At the r²SCAN level, Ru5ZnSi4 [P4/mmm] shows a zinc electric field gradient (Vzz) of 1.46 ×10²¹ V/m², an EFG asymmetry parameter η at the Zn site of 0.00, an abs(CQ) for Zn of 4.32 MHz and a Zn NQR frequency ν_NQR (highest line) of 1.30 MHz.